Calculated properties

SiMe3(NMe2) adsorbed on fluorinated α-Al2O3(0001), with 15.3 bridging F per nm², intact molecule, surface coverage 0.73 nm^-2 by RPBE-D3//r²SCAN+rVV10 (remark: not checked against measurements) → ΔE_ads (negative means binding) -0.49 eV
bare RuAl(110), Mo atom (in Cl4Mo; bonded to 4 Cl, and to 2 Ru and Al of the surface) of reacted MoCl5 (split into Cl4Mo (on Al and Ru) and Cl (on Al and Ru)), coverage 1.00 per nm² by PBEsol ΔSCF on r²SCAN+rVV10 geometries (remark: its lab check passed, but had no case like this; its calibration, in a metal, may not carry over; other products may be lower; about the mean of a spin-split line; less sure for a transition metal in a compound) → molybdenum 3d5/2 electron binding energy below the Fermi level after calibration against a single experimental peak 228.30 eV